First-principles data

Calculations on Zn₂Pt₂CaBa in P3̄m1 with r²SCAN yield an imaginary part of the interband dielectric function at 3 eV of 10 and an imaginary part of the interband dielectric function at 5 eV of 4.5.
Calculations on V6Mo5Al in Immm with r²SCAN yield an imaginary part of the interband dielectric function at 0.5 eV of 94, an imaginary part of the interband dielectric function at 0.75 eV of 89, an imaginary part of the interband dielectric function at 1 eV of 70, an imaginary part of the interband dielectric function at 1.25 eV of 56, an imaginary part of the interband dielectric function at 1.5 eV of 43 and an imaginary part of the interband dielectric function at 2 eV of 29.
With r²SCAN, we obtain for AuCo₃Sc₄ in P4/mmm an imaginary part of the interband dielectric function at 0.5 eV of 16, an imaginary part of the interband dielectric function at 0.75 eV of 14, an imaginary part of the interband dielectric function at 1 eV of 14, an imaginary part of the interband dielectric function at 1.25 eV of 16, an imaginary part of the interband dielectric function at 1.5 eV of 15 and an imaginary part of the interband dielectric function at 2 eV of 13.
With r²SCAN, we obtain for La₂C₂Te in C2/c an imaginary part of the interband dielectric function at 0.5 eV of 44, an imaginary part of the interband dielectric function at 0.75 eV of 33, an imaginary part of the interband dielectric function at 1 eV of 13, an imaginary part of the interband dielectric function at 1.25 eV of 8.5, an imaginary part of the interband dielectric function at 1.5 eV of 6.7 and an imaginary part of the interband dielectric function at 2 eV of 8.8.